According to r²SCAN, a Ga atom (neighbours O at 1.84, 1.87, 1.88 and 1.92 Å; nearest metal Ga at 2.82 Å; 2.29 Å from the defect) at an O vacancy (charge +2; the missing O was bonded to 1 Ga and 3 Zn; nearest metals Ga at 2.3 Å, Zn at 2.6 Å, Zn at 3.1 Å, Zn at 3.5 Å and Ga at 3.6 Å) in InGaZnO4 in a low-density amorphous state at 5.53 g/cm³ (remark: such values missed their lab check; a learned potential made the glass) has a ⁷¹Ga quadrupole coupling C_Q (eQV_zz/h) of 33.7 MHz and an EFG asymmetry parameter η of 0.35.
According to r2SCAN with a full core hole, a random O atom in a-InGaZnO (In:Ga:Zn = 1:1:2) (free of defects) (remark: such values missed their lab check; a learned potential made the glass) has an intensity-weighted mean energy of the O K-edge absorption from 528 to 548 eV, averaged over the 3 sites bonded to 2 gallium and 1 zinc atoms, with 1 eV broadening and calibration to the measured peak of ZnO of 538.76 eV, an intensity-weighted mean energy of the O K-edge absorption from 528 to 548 eV, averaged over the 4 sites bonded to 1 gallium and 2 zinc atoms, with 1 eV broadening and calibration to the measured peak of ZnO of 538.51 eV, a centre of gravity of the oxygen K-edge absorption spectrum over 528–548 eV, with 1 eV broadening and calibration to the measured peak of ZnO, averaged across the 6 sites with 1 In, 1 Ga and 1 Zn as bonded neighbours of 538.51 eV and an intensity-weighted mean energy of the O K-edge absorption from 528 to 548 eV, averaged over the 5 sites bonded to 1 indium and 3 zinc atoms, with 1 eV broadening and calibration to the measured peak of ZnO of 538.62 eV.
According to DD-r2SCAN, a Si vacancy in sinoite (disilicon dinitride oxide) (spin-polarized, total moment 0 μB at charge state 0 and 1 μB at charge state -1, not the lowest-energy structure but a metastable one at charge state -1) (remark: one charge is never the lowest (negative U)) has an ε(0/−1) − E_v of 3.88 eV and an E_c − ε(0/−1) of 4.17 eV.
At the LC-ωPBE-D3(BJ)/SMD//B3LYP-D4 level, the wet-etch step in which aqueous OH⁻ breaks the Al-O bond of the Al2O3 cluster model AlF2(H2O)-OAl(OH)2(H2O) (hydrolysis in 1 M etchant with 3 extra explicit solvent waters) (remark: this method missed its lab check; includes the metal's uptake of water; the metal may hold too few waters; forms with a further bridge, which can be much lower, were left out) shows a ΔG(separated reactants → reactant complex) at 25 °C of -53.8 kJ/mol, a transition-state Gibbs energy with respect to the separated reactants (Al–O scission, 25 °C) of -35.2 kJ/mol and a ΔG(separated reactants → product complex) at 25 °C of -51.2 kJ/mol.
According to r2SCAN+rVV10//rev-vdW-DF2, Hf(NH2)Cl4* → Hf(NH)Cl4* + H* on Hf/N-terminated HfN(100) (remark: this method puts whole depositions too far uphill; the program warned about an electronic state) has a reaction energy for separately adsorbed reactants and products of -0.43 eV.
At the r²SCAN level, Br incorporated on the O sublattice in α-alumina (spin-polarized, total moment 1 μB at charge state +2 and 0 μB at charge state +1, not the lowest-energy structure but a metastable one at charge state +1) (remark: one charge is never the lowest (negative U); such barriers missed their lab check, and real ones can be far lower) shows a height of the crossing point above the initial-state minimum in the configuration coordinate diagram, hole capture at q = +1 of 0.05 eV and an activation barrier for capture of a hole at charge +1, Marcus model of 0.07 eV.
At the PBEsol level, a periodic stack of TiO2 and SiO2 (001) layers sharing one rutile lattice (3 and 1 cation planes in turn, stress-free, space group Amm2, the ideal rutile cell's axes a ≤ b, single domain at 0 K and fixed strain) (remark: the same calculation in r2SCAN+rVV10 missed its lab check; the cell is polar, so this may be a frozen ferroelectric's response; undoped rutile TiO2 comes out much too soft) shows a secant permittivity along the layer normal between ±1 MV/cm of 95.9, a P(1 MV/cm) − P(0) normal to the layers of 8.41 μC/cm² and a stored energy density at an out-of-plane field of 1 MV/cm of 4.04 J/cm³.
According to PBE0-D3(BJ)/SMD//B3LYP-D4 with no outer waters, the aqueous equilibrium [Cu(H2O)6]²⁺ + C2H3N3 ⇌ [Cu(C2H3N3)(H2O)5]²⁺ + H2O (ligand, in any protonation state: 1,2,4-triazole) (remark: the same calculation in ωB97M-V/SMD missed its lab check; the method's mean absolute error on like measurements is 8.8 log units) has a log10 of the complex formation constant at 25 °C of 4.2.
According to LDA, tetragonal (P42/nmc) ZrO2 co-doped with 12.5 at.% Al and 12.5 at.% Ta (cation basis) (zero pressure, one Zr24Al4Ta4O64 SQS) (remark: not checked against measurements; the tetragonal cell is distorted, and is tetragonal only on average; the cell is held, and may deform if free) has a tr(ε_∞)/3 of 5.38.
According to HSE06, Pd incorporated on the Si sublattice in beta-silicon nitride (overall spin moment 1 μB when the defect charge is +1, 2 μB when it is 0) (remark: the spin is unsure; such values missed their lab check) has a lattice relaxation energy in charge state +1, starting from the relaxed structure of charge state 0 of 0.57 eV, a S (q = +1, from the q = 0 geometry) of 13, an effective vibrational energy ħΩ of the charge +1 state along the +1/0 configuration coordinate of 33 meV, a lattice relaxation energy in charge state 0, starting from the relaxed structure of charge state +1 of 0.63 eV, a S (q = 0, from the q = +1 geometry) of 13 and an effective vibrational energy ħΩ of the charge 0 state along the +1/0 configuration coordinate of 36 meV.
At the r2SCAN on r2SCAN+rVV10 geometries level, a C atom (in CH3Cl2Si; bonded to 3 H and Si) of reacted SiMeCl3 (split into CH3Cl2Si (on Si) and Cl (on Si)) on bare Si(100) slab with p(2×2) dimer buckling (areal coverage of 0.85 per square nanometer) (remark: other products may be lower) shows a net Bader charge of the carbon atom in the ground state of -0.73 e, a final-state Bader charge of C, including the core-hole charge of -1.41 e and a screening electrons gained by the adsorbate with the core hole (Bader count, which overstates charge transfer) of 0.43.
At the ωB97M-V//ωB97X-D3(BJ) level, the gas-phase dissociation Ta(OH)4 → Ta(OH)3 + OH (remark: not checked against measurements) shows a bond strength (BDE, 0 K) of 4.37 eV.
At the ωB97M-V/SMD//B3LYP-D4 level, the intermediate in the aqueous oxidation of the Si-H bond of Si(OH)2F-H by peracetic acid (3 further explicit waters, etchant at 1 mol/L, multistep oxidation; at this point: adduct) shows a Wiberg bond index (WBI) for the Si-H bond to the departing group of 0.82, a central Si atomic charge (IAO) of 1.68 e and an IAO charge q(H) of the leaving atom of -0.26 e.
At the LC-ωPBE-D3(BJ)/SMD//B3LYP-D4 level, the wet-etch step in which aqueous OH⁻ breaks the Ge-O bond of the GeO2 cluster model Ge(OH)F2-OGe(OH)3 (microsolvated by 3 extra waters, 1 mol/L etchant, associative route, not the most favorable path found) (remark: this method missed its lab check) shows a ΔG‡ at 25 °C (maximum rise in G from the reactants or any prior minimum) of 58.2 kJ/mol.
At the ωB97M-V/SMD//B3LYP-D4 level, TS1 for aqueous HF-assisted Si–O hydrolysis of the SiO2 model cluster SiF3-OSi(OH)3 (3 further explicit waters, etchant at 1 mol/L, associative path; at this point: Si-O forms and H transfer) shows a Wiberg bond index (WBI) for the Si-O bond to the departing group of 0.75, a central Si atomic charge (IAO) of 2.08 e, an IAO charge q(O) of the leaving atom of -1.02 e and a Si-O Wiberg bond order (forming bond) of 0.24.
According to r2SCAN+rVV10, the reaction HF(g) → F(surface) + 1/2 H2(g) on GaN(10-10) surface carrying 18.3 adsorbed fluorine atoms per nm², with no adsorbates beforehand (surface area of 0.99 nm² per cell) (remark: not checked against measurements; a rebuilt layer, which a real surface needn't reach) has an integral reaction energy at this coverage, averaged from zero coverage of -0.51 eV.